Calculated properties

rev-vdW-DF2 run on adsorbed N atom on the Ru(10-10) surface, least strongly bound atom of the N adlayer (4.3 nm⁻², 3 per cell), lowest-energy site, other adatoms remaining on the surface finished: height of N above the clean surface's top atoms = 0.95 Å, distance from N to the nearest Ru = 1.90 Å, distance from N to the nearest other N of the layer = 3.54 Å, Bader charge of N = -0.81 e